{"formula": "MgPb₃Sn₂S₆", "sg": "P3m1", "case": "(0001) biaxial strain, ε = -1%", "xc": "SevenNet-0 (machine-learned potential)", "V/N [Å³ per atom]": 24.5}